1. NaYbS2 [R-3m], (11-20) surface, 5.9 Å film: DFT-PBE surface energy per unit area 0.93 J/m2
2. δ-AuSn [P63/mmc], (11-20) surface, 4.3 Å film: DFT (LDA) surface energy per unit area 0.76 J/m2
3. (001) cubic Fe surface [Fm-3m], 3.4 Å thick: DFT-PBEsol (remark: doubtful) surface energy per unit area 3.68 J/m2 [observed: Fe (Im-3m): mean surface energy 1.95 J/m²]
4. W4Mo [Fmmm], (010) surface, 4.5 Å film: DFT-PBEsol surface energy per unit area 3.36 J/m2
5. (110) tetragonal NiCoSi4 surface [I41/amd], 7.5 Å thick: DFT-PBEsol surface energy per unit area 1.78 J/m2
6. (110) B2 MnV surface, 6.0 Å thick: LDA (VWN) (remark: doubtful: it includes the strain energy of another functional's geometry) surface energy per unit area 3.66 J/m2
7. (11-20) trigonal PdNa2C2 surface [P-3m1], 4.5 Å thick: DFT-r2SCAN surface energy per unit area 0.47 J/m2
8. HfZr2N3 [P-3m1], (10-10) surface, 5.5 Å film: DFT-PBEsol surface energy per unit area 2.87 J/m2
9. (11-20) trigonal GeSiCSn surface [P3m1], 7.4 Å thick: PBEsol+D3 (remark: doubtful: it includes the strain energy of another functional's geometry) surface energy per unit area 1.05 J/m2
10. (11-20) trigonal TiHf2CN2 surface [P3m1], 9.5 Å thick: SevenNet-0 (machine-learned potential) surface energy per unit area 2.45 J/m2
11. B2 NiAl [Pm-3m], (110) surface, 8.2 Å film: optB86b-vdW (remark: doubtful: it includes the strain energy of another functional's geometry) surface energy per unit area 1.87 J/m2
12. (11-20) CoPtO2 delafossite surface, 5.6 Å thick: DFT-PBEsol surface energy per unit area 1.91 J/m2